DFT results

crystal & system & method & remark & high-frequency dielectric constant perpendicular to the c axis & εzz^∞ (z ∥ c) \\
\hline
wurtzite GaN alloyed with Mg and Ge at 12.5% and 12.5% of the cation sites, respectively & zero pressure, one Ga36Mg6Ge6N48 SQS & DFT-HSE06 & the same calculation in r2SCAN+rVV10 missed its lab check & 5.02 & 5.17 \\